{"compound": "cubic AlFe2Nb", "space_group": "Fm-3m", "system": "on the lattice of VFe2Al", "method": "MACE-MPA-0 (machine-learned potential)", "incompressibility [GPa]": 367}